Simulation summary

When the (100) surface of CuBiOTe (P4/nmm) (8.0 Å film) is calculated with r2SCAN+rVV10 (remark: doubtful: it includes the strain energy of another functional's geometry), the surface energy γ is 0.56 J m⁻².

We ran PBEsol on the (11-20) alane surface (#167) (film 4.4 angstroms in thickness) and found that its surface energy γ is 0.68 J m⁻².

When the (11-20) BaHfN2 surface (#160) (film 5.5 angstroms in thickness) is calculated with PBE (remark: doubtful: it includes the strain energy of another functional's geometry), the surface energy γ is 0.79 J m⁻².

When the (100) surface of BaFe2PAs (I4mm) (3.9 Å film) is calculated with PBE (remark: doubtful), the surface energy γ is 1.28 J m⁻².

We ran PBE on the (100) NbWO4 surface (#113) (film 7.4 angstroms in thickness) (remark: doubtful: it includes the strain energy of another functional's geometry) and found that its surface energy γ is 1.21 J m⁻².

When the (111) L12 Ni3Fe surface (film 6.1 angstroms in thickness) is calculated with revPBE (remark: doubtful: it includes the strain energy of another functional's geometry), the surface energy γ is 1.82 J m⁻².

We ran PBEsol on the (110) surface of B2 RuTi (Pm-3m) (12.9 Å film) and found that its surface energy γ is 2.82 J m⁻².

When the (001) surface of Cd3SSe2 (Immm) (5.9 Å film) is calculated with TPSS (remark: doubtful: it includes the strain energy of another functional's geometry), the surface energy γ is 0.55 J m⁻².

When the (0001) trigonal tellurium surface (film 10.0 angstroms in thickness) is calculated with PW91, the surface energy γ is 0.40 J m⁻².

When the (100) KCdSb surface (#129) (film 7.2 angstroms in thickness) is calculated with PBEsol, the surface energy γ is 0.39 J m⁻².

We ran PET-OMat-S (machine-learned potential) on the (010) lithium tantalate surface (#63) (film 11.3 angstroms in thickness) and found that its surface energy γ is 2.70 J m⁻².

We ran PBEsol on the (10-10) ScNbInC surface (#186) (film 14.1 angstroms in thickness) (remark: doubtful: it includes the strain energy of another functional's geometry) and found that its surface energy γ is 2.41 J m⁻².

We ran PBE+D4 on the (110) disilicon dinitride oxide surface (#36) (film 9.4 angstroms in thickness) (remark: doubtful: it includes the strain energy of another functional's geometry) and found that its surface energy γ is 2.06 J m⁻².

We ran PET-OMat-S (machine-learned potential) on the (110) half-Heusler TaFeSb surface (film 10.4 angstroms in thickness) and found that its surface energy γ is 1.85 J m⁻².

When the (100) PdPb2Sn2 surface (#13) (film 18.1 angstroms in thickness) is calculated with PBE, the surface energy γ is 0.27 J m⁻².

When the (010) ordered TaAs0.5P0.5 surface (#44) (film 6.8 angstroms in thickness) is calculated with PBE, the surface energy γ is 2.42 J m⁻².

When the (11-20) CdZrCSe surface (#156) (film 4.0 angstroms in thickness) is calculated with LDA (remark: doubtful: it includes the strain energy of another functional's geometry), the surface energy γ is 0.79 J m⁻².

When the (110) surface of rock-salt RbH (Fm-3m) (8.4 Å film) is calculated with TPSS (remark: doubtful: it includes the strain energy of another functional's geometry), the surface energy γ is 0.23 J m⁻².

When the (001) fcc titanium surface (film 10.3 angstroms in thickness) is calculated with PW91 (remark: doubtful: it includes the strain energy of another functional's geometry), the surface energy γ is 1.57 J m⁻². In experiments on Ti (phase not stated), the mean surface energy is 1.7 J/m² (high temperature, printed temperature unit doubtful).

When the (010) beta-LiAsSe2 surface (film 10.8 angstroms in thickness) is calculated with r2SCAN+D3(BJ) (remark: doubtful: it includes the strain energy of another functional's geometry), the surface energy γ is 0.27 J m⁻².

When the (100) YNi2Si2 surface (#139) (film 7.9 angstroms in thickness) is calculated with PW91 (remark: doubtful: it includes the strain energy of another functional's geometry), the surface energy γ is 1.76 J m⁻².

We ran PBEsol on the (0001) ilmenite-type magnesium metastannate surface (film 9.4 angstroms in thickness) and found that its surface energy γ is 0.99 J m⁻².

We ran PBE on the (001) rock-salt scandium antimonide surface (film 14.7 angstroms in thickness) and found that its surface energy γ is 0.53 J m⁻².

When the (11-20) calcium nitride bromide surface (#166) (film 3.7 angstroms in thickness) is calculated with PBEsol, the surface energy γ is 0.63 J m⁻².